First-principles data

With PBEsol on HSE06 geometries, we obtain for a substitutional K impurity at the Ga site in wurtzite GaN (charge 0, spin 1, about Cs symmetry, nucleus: N with 4 Ga at 1.93 to 1.96 Å, 2.83 Å from the atom with the most spin, mean of 2 alike) an isotropic part of the nitrogen-14 hyperfine tensor of 1.76 MHz, a ¹⁴N dipolar HFCC A_dip (A∥ = A_iso + 2A_dip) of 1.40 MHz, a C_Q(¹⁴N) of -0.21 MHz and a spin-up minus spin-down electron count in the atom's Voronoi cell of 0.052 electrons. With HSE06, we obtain for a substitutional Os impurity at the Zr site in baddeleyite (ZrO2) (charge +3, spin 1/2, about C1 symmetry, nucleus: O with 1 Os at 1.82 Å and 2 Zr at 2.30 to 2.32 Å, 1.82 Å from the atom with the most spin) an isotropic hyperfine interaction with the oxygen-17 nucleus of -0.10 MHz, an axial component of the ¹⁷O hyperfine tensor, (A∥ − A_iso)/2 of -14.2 MHz, an oxygen-17 quadrupole coupling constant (QCC) of 6.42 MHz, an asymmetry parameter of the electric-field-gradient (EFG) tensor of 0.46, a spin-up minus spin-down electron count in the atom's Voronoi cell of 0.032 electrons and a PAW-sphere p spin population of the atom of 0.013 electrons. With HSE06 ΔSCF on r2SCAN+rVV10 geometries, we obtain for a surface In atom (bonded to 5 O, and to Cl of the adsorbate; 1.7 Å below the adsorbate-free surface's top heavy atom; one of 2 alike) beside reacted SiMe3Cl (split into C3H9Si (on O) and Cl (on In)) on surface-hydroxylated bixbyite-structured In2O3(111) bearing 3.4 bridge-bonded OH per nm² (coverage = 0.56/nm2) (remark: its lab check passed, but had no case like this; other products may be lower) an In 3d5/2 relative binding energy (substrate line set to zero) of 0.42 eV. Calculations on an O atom (bonded to 1 In, 1 Ga and 1 Zn at 1.84 to 2.26 Å) in amorphous oxide with a metal composition of In:Ga:Zn = 1:4:1 (defect-free quenched configuration #5) with LAK on r2SCAN geometries (remark: such values missed their lab check; a learned potential made the glass) yield an electric quadrupole coupling constant C_Q of the O-17 nucleus of 4.84 MHz. With ωB97M-V/SMD//B3LYP-D4 with 12 explicit outer waters, we obtain for the neutral complex [VF2(OH)(H2O)3] in water (octahedral, S = 1) a net intrinsic atomic orbital charge of the outer-sphere water molecules of 0.03 e. With PW6B95-D3(BJ)//ωB97X-D3(BJ), we obtain for the gas-phase reaction of Si(CH3)3(N(CH3)2) with HBr giving SiBr(CH3)3 and HN(CH3)2 (remark: the same calculation in ωB97M-V missed its lab check on activation energies) a TS enthalpy at 298 K relative to separated reactants (singlet pathway, step 2 of 2) of 1.4 kJ mol⁻¹. With DD-r2SCAN, we obtain for a complex of a substitutional C impurity at the Si site and a substitutional Ge impurity at the Si site in low quartz (SiO2) (total magnetic moment 1 μB for q = +1 and 0 μB for q = 0) a mass-weighted structural difference ΔQ = (Σ m_i ΔR_i²)^½ between charge states +1 and 0 of 6.38 amu^½ Å and a maximum ionic displacement between the +1 and 0 charge states of 0.76 Å. With DD-RSH-CAM, we obtain for a substitutional P impurity at the O site in α-TeO2 in P41212, tetragonal (remark: this charge state isn't settled) a d_NN(P–O) at q = +3 of 1.49 Å, an off-center displacement of P (charge state +3) of 1.91 Å, a d_NN(P–O) at q = +1 of 1.49 Å and an off-center displacement of P (charge state +1) of 1.79 Å. With HSE06-D3(BJ)//r2SCAN+rVV10 with a CCSD(T) cluster correction, we obtain for the etch step (*N)2(*NH)SiCl + HF(g) → (*N)(*NH)SiClF + *NH (HF breaking the Si-N back bond (to *N)) on (0001) surface of β-Si3N4 terminated by Cl (6.0 nm⁻²) and NH (6.0 nm⁻²) (1.50 nm² slab model) (remark: not checked against measurements) an energy change on adsorption of the intact reactant (negative if bound) of -0.14 eV and an energy of reaction (infinitely separated reactants to product) of 0.21 eV. Calculations on ferroelectric orthorhombic Hf0.5Zr0.5O2 (space group Pca21) with 1.56% of the anion sites occupied by S (stress-free, one Hf16Zr16O63S SQS, monodomain, 1 = long axis, 3 = polarization direction with fluorite as the nonpolar reference) with r2SCAN+rVV10 (remark: not checked against measurements) yield a piezoelectric strain constant d33 of -2.7 pm/V, a piezoelectric strain constant d31 of -2.3 pm/V, a piezoelectric strain constant d32 of -2.5 pm/V, a piezoelectric strain constant d15 of -2.6 pm/V, a piezoelectric strain constant d24 of 7.9 pm/V and a substrate-clamped piezoelectric response d33,f along c of -4.24 pm/V. Calculations on a complex of a substitutional N impurity at the O site and a substitutional Ta impurity at the Hf site in HfO2 in Pca21, orthorhombic (most stable configuration of each charge state) with DD-r2SCAN (remark: not checked against measurements) yield an algebraically smallest eigenvalue of P_ij, the elastic dipole tensor, in the 0 charge state (positive if the crystal expands) of -4.1 eV, a median of the three elastic dipole tensor eigenvalues for the defect with charge 0 (positive when the crystal tends to expand) of -1.9 eV and a highest principal component of the elastic dipole tensor, P_max (charge state 0, positive for expansion of the host) of -0.9 eV. With HSE06 on r2SCAN+rVV10 geometries, we obtain for SrO in the rock-salt structure with Be occupying 1 of the 16 Sr sites in the cell (space group R3m, zero stress) (remark: not checked against measurements) a calculated band gap of 4.95 eV. Calculations on wurtzite Zn0.67Mg0.33O with Sr on 4.17% of the cation sites (stress-free, one quasi-random Zn30Mg16Sr2O48 cell, uniform polarization reversal through the layered hexagonal structure) with r²SCAN (remark: not checked against measurements) yield a polarisation switching barrier of 69.2 meV per formula unit, an energy offset of the reversed-polarization state from the starting state, without dopant migration of 0.9 meV per formula unit and a spontaneous polarisation along c, taken as half the switched charge of 79.5 μC cm⁻². With RPBE//r2SCAN+rVV10, we obtain for the etch step *Sr + *OH + HF(g) + HF(g) → *Sr-F + HF(g) + H2O(g) (HF turning OH into H2O, with a second HF as the proton's relay, with its F going to Sr) on hydroxylated tetragonal SrTiO3(001), SrO-ended, with 3.3 OH that bridge two Sr and 3.3 lattice OH per nm² (1.21 nm² cell) (remark: not checked against measurements; the surface is metastable, as it has a lower form) a reaction energy from the separated reactants to the separated products, at the best site found of -0.82 eV. Calculations on a Ga atom (neighbours O at 1.88, 1.90, 1.91 and 2.03 Å; H at 1.67 Å; nearest metal In at 2.94 Å; 1.67 Å from the defect) at an O vacancy with one H 2.1 Å away (charge -1; as H on metal; the missing O was bonded to 1 In and 2 Ga; the metals nearest to the vacant site are Ga at 1.4 Å, In at 1.7 Å, Ga at 2.5 Å, Ga at 3.4 Å and Ga at 3.4 Å) in In-Ga-O in the amorphous phase (In:Ga at. ratio 1:1) with LAK ΔSCF on r2SCAN geometries (remark: not checked against measurements; a learned potential made the glass; the structure isn't a minimum in HSE06; metals trap two of the electrons, and in HSE06 such forms are almost never as stable as charge +1; without the cell's charged background, about 0.2 eV higher per unit of positive charge) yield a Ga 2p XPS binding energy shift vs. the mean over Ga atoms in the defect-free film of -0.62 eV. With r2SCAN+rVV10, we obtain for the band of the Si-O stretch of OH bonded to Si (the lower in wavenumber of 2 such; 3 modes per cell) at the reacting site after the step O-H* + Hf(NMe2)4 → O-Hf(NMe2)3* + HNMe2 on OH-functionalized 4H-SiC(0001) with one group per top-layer Si atom (A_cell = 1.0 nm²) (remark: an idealized termination; the product may have lower forms) a mean harmonic wavenumber weighted by IR intensity of 865 1/cm and a harmonic wavenumber after deuteration (H → D) of 872 1/cm. With HSE06 + transition-state theory with r2SCAN prefactors, we obtain for H interstitial in an amorphous In-Ti mixed oxide (In:Ti = 5:1 by moles of metal) (remark: a learned potential made the glass; the activation energy is too high, to judge by measurements on In-Ga-Zn oxides) a σ(E_a) of the defect diffusivity across samples, q = +1, T = 100–400 °C of 0.16 eV. With r²SCAN, we obtain for TaAl3 in I4/mmm, tetragonal (D0₂₂ structure, uniaxial compression along [110], other stresses relaxed) (remark: past the first instability in r2SCAN) a true compressive stress at 26% compression of 270.9 GPa, a true compressive stress at 28% compression of 320.1 GPa and a true compressive stress at 30% compression of 374.8 GPa. Calculations on an O atom (bonded to 2 In and 2 Zn; 2.60 Å from the defect) at an O vacancy (charge +2; the missing O was bonded to 3 In and 1 Zn; nearest metals Zn at 1.8 Å, In at 2.5 Å, In at 2.7 Å, In at 2.7 Å and Zn at 3.0 Å) in amorphous In-Zn oxide (In:Zn = 1:1) with HSE06 on r2SCAN geometries (remark: such values missed their lab check; a learned potential made the glass; includes a lasting rearrangement of the glass) yield an electric quadrupole coupling constant C_Q of the O-17 nucleus of -1.57 MHz. Calculations on N on O's site next to N on O's site in hexagonal La2O3 in P-3m1 (charge -1, spin 1/2, on the O site with 6 La at a mean 2.73 Å and the O site with 4 La at a mean 2.39 Å, about Cs symmetry, nucleus: N with 6 La at 2.73 to 2.79 Å, 1 O at 3.07 Å and 1 N at 3.12 Å, part of the defect and with the most spin) with r2SCAN on HSE06 geometries (remark: this charge is never the stable one; in a test radical the isotropic part was over 25% off the all-electron value) yield an isotropic part of the nitrogen-14 hyperfine tensor of 36.7 MHz and a ¹⁴N dipolar HFCC A_dip (A∥ = A_iso + 2A_dip) of 34.7 MHz. Calculations on a complex of a substitutional La impurity at the Al site and a substitutional La impurity at the Al site in alpha-Al2O3 (charge +1, spin 1/2, about C1 symmetry, nucleus: O with 3 Al at 1.87 to 1.97 Å and 1 La at 2.64 Å, with the most spin) with r2SCAN on HSE06 geometries (remark: in a test radical the isotropic part was over 25% off the all-electron value) yield an isotropic hyperfine interaction with the oxygen-17 nucleus of -73.1 MHz and an axial component of the ¹⁷O hyperfine tensor, (A∥ − A_iso)/2 of -70.5 MHz. With r²SCAN, we obtain for magnesium interstitial in amorphous SrTiO3 (for q = +2, averaged over cells with only the lowest-energy site of each counted) (remark: this method missed its lab check; a learned potential made the glass) a minimum interatomic distance to Mg of 1.93 Å. Calculations on (CH3)3CNH2 adsorbed on the Ru(0001) surface precovered with 7.9 × 10^14 NH/cm² (lateral cell area: 1.02 nm²) with RPBE//rev-vdW-DF2 (remark: the same calculation in rev-vdW-DF2 missed its lab check on clean surfaces; the layer rearranges into a higher form than its reference, and a lower one may exist) yield an E_ads (negative if bound) of 0.74 eV and an E_ads − E_ads(clean surface), positive if weaker of 1.05 eV. Calculations on an O atom (bonded to 3 In and 1 Zn; 3.41 Å from the defect) at an O vacancy holding two H (charge +2; as one H on metal and a hydroxyl; the missing O was bonded to 4 In; nearest metals In at 1.9 Å, In at 2.0 Å, In at 2.4 Å, In at 2.6 Å and In at 3.3 Å) in In-Zn-O in the amorphous phase (In:Zn at. ratio 2:1) with r²SCAN (remark: such values missed their lab check; a learned potential made the glass; includes a lasting rearrangement of the glass) yield an electric quadrupole coupling constant C_Q of the O-17 nucleus of 1.28 MHz and an EFG tensor asymmetry of 0.29.